## SmYS$_{2}$I$_{2}$ (Pmm2)
r²SCAN+rVV10 results
remark: 4f levels left out
computed minimum vertical gap between the valence and conduction bands: 2.97 eV
computed band gap with SOC: 2.78 eV
computed lowest direct energy gap with spin–orbit effects: 2.78 eV

## SrPd$_{4}$Si$_{4}$ (I4/m)
r²SCAN results
Pd 4d orbital occupancy per atom: 9.3
occupied Pd 4d band centre relative to E$_{F}$: -4.66 eV
Si 3p orbital occupancy per atom: 2.9
occupied Si 3p band centre relative to E$_{F}$: -4.54 eV

## Sr$_{3}$Au$_{4}$In$_{2}$ (C2/m)
r²SCAN results
average Sr Bader charge: 1.42 e
average Au Bader charge: -1.13 e
average In Bader charge: 0.13 e

## Rb2Sc2NpTe6 (C2/m)
r²SCAN+rVV10 results
largest on-site spin moment (sphere-integrated): 3.28 Bohr magnetons

## Y2Cu4Ge3Si (P-4m2)
r²SCAN results
reflectance at 450 nm: 54 %
reflectance at 550 nm: 52 %
reflectance at 633 nm: 50 %
reflectance at 650 nm: 50 %

## RbCuIrBr$_{6}$ (C2)
r²SCAN+rVV10 results
zz component of the Rb electric-field-gradient tensor in its principal axis system: -3.82 ×10²¹ V/m²
Rb quadrupolar asymmetry parameter η$_{Q}$: 0.09
magnitude of the Rb quadrupole coupling constant: 12.3 MHz
highest nuclear quadrupole resonance frequency of rubidium: 6.17 MHz
zz component of the Cu electric-field-gradient tensor in its principal axis system: 16.3 ×10²¹ V/m²
Cu quadrupolar asymmetry parameter η$_{Q}$: 0.05

## Cr4AlB6 (Cmmm)
r²SCAN results
remark: metallic, and in good metals electrons carry most of the heat
Pugh's ductility index (B/G): 1.19
longitudinal sound velocity: 9.56 km/s
transverse acoustic velocity: 6.02 km/s
mean acoustic wave velocity: 6.62 km/s
Debye temp.: 967 K
κ$_{min}$: 2.9 W/(m·K)

## La$_{2}$Pd$_{5}$Zn$_{3}$ (Ibam)
r²SCAN results
Drude plasma energy ħΩ_p: 3.04 eV
rms Fermi velocity ⟨v_F²⟩^(1/2): 3.79 ×10⁵ m/s
product of electrical resistivity ρ and carrier mean free path λ: 21.9 ×10⁻¹⁶ Ω m²
smallest intraband plasma frequency: 2.50 eV
largest principal value of ω$_{p}$: 3.49 eV
resistivity scaling figure of merit ρλ for the best axis: 18.3 ×10⁻¹⁶ Ω m²

## Ti$_{2}$SiC MAX phase
r²SCAN results
stiffness matrix element C$_{11}$: 321 GPa
stiffness matrix element C$_{12}$: 81.6 GPa
stiffness matrix element C$_{13}$: 107 GPa
stiffness matrix element C$_{33}$: 345 GPa
stiffness matrix element C$_{44}$: 148 GPa

## Y$_{2}$MgPt$_{2}$ (Immm)
r²SCAN results
stiffness matrix element C$_{44}$: 25.7 GPa
stiffness matrix element C$_{55}$: 29.4 GPa
stiffness matrix element C$_{66}$: 41.5 GPa

## Al3O3N (R-3m)
HSE results
computed minimum vertical gap between the valence and conduction bands: 5.86 eV
computed band gap with SOC: 5.86 eV

## Sc$_{5}$ZrCu$_{4}$ (P4/mmm)
r²SCAN results
remark: metallic, and in good metals electrons carry most of the heat
Pugh's ductility index (B/G): 1.98
longitudinal sound velocity: 5.30 km/s
transverse acoustic velocity: 2.91 km/s
mean acoustic wave velocity: 3.24 km/s
Debye temp.: 366 K
κ$_{min}$: 0.89 W/(m·K)